DFT results

compound  symmetry  system  method  remark  defect formation energy [eV]  lab value
B1 silver(I) bromide  -  neutral native Br interstitial, Ag-rich environment, 32 atoms per supercell  PBE  -  1.8  -
vanadium mononitride  P6₃/mmc  neutral vacancy on the vanadium sublattice (site 2 of 2), N-rich environment, 32 atoms per supercell  r2SCAN  doubtful: it includes the strain energy of another functional's geometry  0.6  -
gallium aluminum antimonide (Ga₃Al₅Sb₈)  Cm  neutral Al-on-Sb antisite (site 6 of 6), 32 atoms per supercell, pure elements as reference  r2SCAN  doubtful  1.9  -
lithium calcium orthosilicate  I4̄2m  neutral Ca-on-Li antisite, 32 atoms per supercell, pure elements as reference  PBEsol  -  3.2  -
germanium  Ia3̄  neutral lattice vacancy, 32 atoms per supercell, pure elements as reference  LDA  doubtful: it includes the strain energy of another functional's geometry  1.3  Ge (diamond cubic, Fd-3m): vacancy formation energy = 2 eV (approximate, charged vacancies, quenching)
Pt₄Ge₃Si₃  P6̄m2  neutral native Pt interstitial, 30 atoms per supercell, pure elements as reference  PET-OMat-S (machine-learned potential)  -  1.6  -
Mo₂S₃Te  P3m1  neutral vacancy on the S sublattice (site 3 of 3), 24 atoms per supercell, pure elements as reference  SevenNet-l3i5+D3(BJ) (machine-learned potential)  -  3.2  -
Ga₂SeS  P3m1  neutral vacancy on the Se sublattice (site 1 of 2), 32 atoms per supercell, pure elements as reference  PBE+D3  doubtful: it includes the strain energy of another functional's geometry  2.6  -